Simulation summary

SrIn2 (P63/mmc) was studied in r²SCAN, where its mass density equals 5.90 g/cm^3, its ΔE vs. competing phases equals -104 meV atom⁻¹, its atomisation energy per atom equals 2.82 eV atom⁻¹ and its electronic density of states at the Fermi level N(EF) equals 0.10 per eV per atom.
BNT (R3) was studied in HSE06, where its calculated direct gap Eg^dir equals 4.28 eV and its mass density equals 6.01 g/cm^3. Measurements on Na0.5Bi0.5TiO3 (alloy, R3c) find an optical gap of 3.03 eV (ceramic, direct-gap Tauc plot, UV-visible Tauc plot). Measurements on Na0.5Bi0.5TiO3 (alloy, rhombohedral perovskite, R3c) find a density of 6.01 g/cm³ (ceramic, X-ray density, powder XRD Rietveld).
Li2HgI4 (lithium mercury iodide) (Pmm2) was studied in HSE06, where its enthalpy of formation equals -0.87 eV atom⁻¹.
Within HSE06, ordered In0.5Ga0.5S (P6_3mc) is found to have a calculated direct gap Eg^dir of 2.06 eV.
Sm2Bi2Si3O12 (I2_13) was studied in r²SCAN, where its optical permittivity ε_opt equals 3.63, its lowest optical phonon frequency equals 35 cm-1, its highest phonon frequency at Γ with the non-analytical term correction equals 1004 cm-1 and its width of the range with a negative dielectric constant within the 770–1250 cm⁻¹ window equals 106 cm-1.
Mg5HgGa3Al (R3m) was studied in PBE, where its magnetic moment per atom equals 0.00 Bohr magnetons per atom.
Within r²SCAN, intermetallic NbTc (Pm-3m) is found to have a resistivity ρ at 300 K of 4.2 μΩ cm.
Within r²SCAN, Cd(HCO2)2 (Imm2) is found to have a calculated band gap of 4.24 eV.
Na2Ge3P3 (C2/m) was studied in r²SCAN+rVV10, where its lowest Γ-point optical vibrational wavenumber equals 49 cm-1 and its highest phonon frequency at Γ with the non-analytical term correction equals 394 cm-1.
CaPt2Zn3 (P6/mmm) was studied in PBEsol, where its resistivity ρ at 300 K equals 9.3 μΩ cm.
Within r²SCAN, ordered LiSb0.5As0.5 (P2_12_12_1) (ISPIN = 1) is found to have an enthalpy of formation of -0.51 eV atom⁻¹.
Within HSE06, calcium gallium sulfide (Fddd) is found to have a calculated direct gap Eg^dir of 3.97 eV. Experiment gives it a band gap of 4.2 eV (orthorhombic).